Within DFT (r2SCAN), RbAu<sub>3</sub>Te<sub>2</sub> [P-3m1, no. 164] is found to have a hole mass (harmonic mean over directions) of 0.528 m_e.

Within hybrid DFT (HSE06), Mn<sub>2</sub>PtGe [P4/mmm, no. 123] is found to have a lowest optical phonon at the zone centre (negative if imaginary) of 86.07 cm⁻¹.